Simulation summary

With a mean-field microkinetic model on rev-vdW-DF2 (worse than guessing on published processes), we obtain for the thermal Ru ALD recipe on Ru(0001) with Ru(trimethylenemethane)(p-cymene) dosed first and N<sub>2</sub>O second (doses: 10 Pa for 2 s then 100 Pa for 10 s, with 5 s purges, cymene: p-cymene, tmm: trimethylenemethane) (remark: this model missed its lab check; the model has no sink for the precursor's carbon, so any that stays limits growth; no sign that the precursor is stable; rests on which adsorbates are assumed to crowd each other; the precursor may go on decomposing, so the real window may end far lower; the film may be impure) an upper edge of the ALD window within the scanned range of 50 to 400 °C of 400 °C.
With a mean-field microkinetic model on optB88-vdW//rev-vdW-DF2 (worse than guessing on published processes), we obtain for thermal Rh ALD on Rh(111) using a Rh(EtCp)(CO)2/O<sub>2</sub>/H<sub>2</sub> pulse sequence (doses: 10 Pa for 2 s then 100 Pa for 10 s then 100 Pa for 10 s, with 5 s purges) (remark: this model missed its lab check; the model has no sink for the precursor's carbon, so any that stays limits growth; no sign that the precursor is stable) an upper edge of the ALD window within the scanned range of 50 to 400 °C of 400 °C.
Calculations on thermal ALD of iridium on the Ir(111) surface by sequential exposure to dicarbonyl(cyclopentadienyl)iridium(I) and (CH₃)₂NNH₂ (doses: 10 Pa for 2 s then 100 Pa for 10 s, with 5 s purges) with a mean-field microkinetic model on RPBE//rev-vdW-DF2 (worse than guessing on published processes) (remark: this model missed its lab check; the precursor already loosens a ligand as it lands; the model has no sink for the precursor's carbon, so any that stays limits growth; no sign that the precursor is stable) yield an upper edge of the ALD window within the scanned range of 50 to 400 °C of 400 °C.
With a mean-field microkinetic model on r²SCAN+rVV10//rev-vdW-DF2 (worse than guessing on published processes), we obtain for three-step thermal ALD of Mo on the Mo(110) surface with sequential MoCl<sub>4</sub>, HI and H<sub>2</sub> exposures (doses: 10 Pa for 2 s then 100 Pa for 10 s then 100 Pa for 10 s, with 5 s purges) (remark: this model missed its lab check; near this end, the outcome rests on a by-product's vapour pressure, which is very unsure) an upper edge of the ALD window within the scanned range of 50 to 400 °C of 400 °C.